DFT results

Q: What does HISS give for an O substitutional on N next to the H interstitial in 2H-aluminum nitride (net magnetization 1 μB (q = +1), 0 μB (q = 0)) (remark: one charge is never the lowest (negative U))?
A: The mass-weighted lattice relaxation ΔQ between the +1 and 0 charge states is 1.58 amu^½ Å and the largest shift in atomic position between the relaxed +1 and 0 charge states is 0.34 Å.

Q: What does r²SCAN+rVV10 give for rock salt GaN with Ca on 12.5% of the cation sites and Sn on 12.5% of the cation sites (stress-free, one quasi-random Ga36Ca6Sn6N48 cell)?
A: The volume per cation is 21.68 Å³.

Task: estimate the r2SCAN result for oxygen vacancy near the a-SiO2/a-InGaZnO4 interface (model 2) (z = 0.4 Å into amorphous SiO2, with z = 0 at interface 1) (remark: one site in one model; one charge is only metastable; includes a wider rearrangement of the stack; the same calculation in HSE06 missed its lab check).
Answer: ε(0/-1) − E_VBM, a-InGaZnO4 3.55 eV and ε(0/-2) − E_VBM, a-InGaZnO4 3.04 eV

Task: estimate the optB88-vdW//rev-vdW-DF2 result for C2H6(ads) → C2H5(ads) + H(ads) on the Ir(100) surface (remark: not checked against measurements).
Answer: reaction energy at infinite separation of the adsorbed species -0.35 eV

Q: What does rev-vdW-DF2 give for the surface reaction WOF4_ad → WF4_ad + O_ad on Si-terminated WSi2(112) (tetragonal phase) in the presence of 7.2 coadsorbed H per nm² (slab area 1.24 × 10⁻¹⁴ cm² per cell) (remark: DFT didn't follow the whole path)?
A: The TS W···O distance (bond cleavage) is 2.71 Å, the absolute value of the transition-state imaginary frequency, frozen slab is 30 cm⁻¹, the total net Bader charge of the adsorbed species in the TS geometry is -1.47 e and the E_ZPE(TS) − E_ZPE(IS) is -0.02 eV.

Q: What does DD-PBE0 on HSE06 geometries give for a Li substitutional on Ga next to a N monovacancy in wurtzite gallium(III) nitride (charge 0, spin 1/2, about Cs symmetry, nucleus: Ga with 3 N at 1.89 to 1.90 Å, 3.47 Å from the atom with the most spin) (remark: this charge is never the stable one)?
A: The ⁶⁹Ga quadrupole coupling constant is 84.2 MHz and the spin density integrated over the atom's Voronoi cell is 0.154 electrons.

Q: What does r²SCAN+rVV10 give for 4H-SiC(000-1) with one H per top C atom, after an uptake of 12.2 H nm⁻² (periodic surface cell, 0.98 nm² in area) (remark: a rebuilt layer, which a real surface needn't reach; on the hexagonally stacked one of this polytype's two terraces)?
A: The Q_Bader (mean, before modification) of surface C that ends up bonded to 1 added H is -2.42 e, the mean Bader charge of surface C bonded to 1 added H, after modification is -1.70 e, the average backbond length to Si before the modification for surface C bound to 1 of the added H (intact backbonds only) is 1.877 Å and the mean bond distance from surface C carrying 1 added H to its back-bonded Si neighbors, intact bonds, after modification is 1.866 Å.

Task: estimate the r2SCAN result for the zirconium(11-20) surface (space group P63/mmc) (outermost Zr atom of a relaxed 1×1 slab, thickness 16.2 Å, interlayer spacing 1.62 Å at the cleavage plane) (remark: r2SCAN probably overstates the clean faces' magnetism).
Answer: outward relaxation relative to the bulk-terminated position -0.15 Å, magnitude of the lateral shift from the unrelaxed bulk position 0.14 Å and closest Zr–Zr separation 3.031 Å

Task: estimate the one-shot HSE06 on r²SCAN+rVV10 orbitals and geometries result for free-standing GeO2 in the rutile structure (P42/mnm, (110) slab, thickness = 4 cation layers) (2×1 cell, 1 × (O → 2 F) on each face, 36 Å² cell) (remark: not checked against measurements; the k-mesh can miss a band edge).
Answer: average bulk-based EA of the two surfaces 6.34 eV

Q: What does RPBE + harmonic transition-state theory on rescaled r²SCAN geometries and vibrations give for F_i diffusion in molybdenum disilicide (space group I4/mmm) (direction of maximum diffusivity, lying in (001), in 1 bar HF + 1 bar H2, extrapolated from the dilute limit ignoring compound formation) (remark: not checked against measurements)?
A: The log₁₀ of the permeability Φ (atoms m⁻¹ s⁻¹) at 100 °C is -60.7, the log₁₀ of the permeability Φ (atoms m⁻¹ s⁻¹) at 400 °C is -25.7 and the log₁₀ of the permeability Φ (atoms m⁻¹ s⁻¹) at 800 °C is -9.3.

Task: estimate the PBEsol on HSE06 geometries result for Lu on Hf's site next to Ta on Hf's site in monoclinic HfO2 (space group P21/c) (charge +1, spin 1/2, about C1 symmetry, nucleus: O with 3 Hf at 2.06 to 2.16 Å, 2.65 Å from the atom with the most spin) (remark: the sign means little, as η is near 1).
Answer: electric quadrupole interaction constant eQV_zz/h of O-17 -1.15 MHz

Q: What does r²SCAN+rVV10 give for the band of the Al-Cl stretch of Cl bonded to Al and Rh (one mode per cell) at the reacting site after the step AlCl3 → AlCl2* + Cl* on adsorbate-free Rh(111) (computational cell 1.0 nm² in area) (remark: not checked against measurements; the product may have lower forms)?
A: The out-of-plane IR intensity per cell is 7.7 km/mol.